PdNiGe (No. 129), molybdenum at the palladium position, 25% Mo
functional: DFT-LDA
density of states within about 0.4 eV of the Fermi level: 0.636 states/eV per atom